Formula & Space group & Theory & Result \\
\hline
sodium yttrium indium sulfide (NaY$_{2}$InS$_{4}$) & P2/m & r2SCAN+rVV10 & mean atomic volume 24.2 Å³ per atom \\
potassium cadmium phosphide (KCd$_{4}$P$_{3}$) & R$\bar{3}$m & r2SCAN meta-GGA & calculated electronic band gap 0.34 eV \\
rubidium gold niobium telluride (RbAu$_{2}$NbTe$_{4}$) & P2 & HSE06 hybrid DFT & enthalpy of formation -0.56 eV/atom \\
Ru$_{2}$TiIn intermetallic & Fm$\bar{3}$m & r2SCAN meta-GGA & bulk modulus K 210 GPa \\
thallium lead oxide (Tl$_{2}$PbO$_{2}$) & Cmcm & r2SCAN+rVV10 & bulk modulus K 27 GPa \\
Sr2HgF6 & P-62m & r2SCAN+rVV10 & enthalpy of formation -3.39 eV/atom \\
Bi2PtO2Br4 & Pnnm & r2SCAN+rVV10 & mean atomic volume 22.9 Å³ per atom \\
potassium lead fluoride (KPbF$_{3}$) & P2$_{1}$3 & r2SCAN meta-GGA & mean atomic volume 20.8 Å³ per atom \\